Simulation summary

## In3AlO6 (Cm)
GGA-PBE results
cell volume per atom: 13 A^3/atom